## tBuCOOH adsorbed on amorphous SiO2 with 4.1 OH per nm², coverage 0.69 per nm², intact
rev-vdW-DF2//r²SCAN+rVV10 results
remark: the same calculation in r2SCAN+rVV10 missed its lab check; one small patch, and a learned potential made the glass; the surface is metastable, as it has a lower form
adsorption energy (negative if bound): -1.24 eV

## SiF4/Si(100) adsorption system, bare p(2×2) substrate with buckled dimers, intact molecule, surface coverage 0.85 nm^-2
rev-vdW-DF2//r²SCAN+rVV10 results
remark: the same calculation in r2SCAN+rVV10 missed its lab check; at best metastable, as a reacted form is lower in r2SCAN+rVV10
adsorption energy (negative if bound): -0.27 eV

## EtOH adsorbed on bare α-Al2O3(0001), intact molecule, surface coverage 0.73 nm^-2
r²SCAN+rVV10 results
adsorption energy (negative if bound): -1.76 eV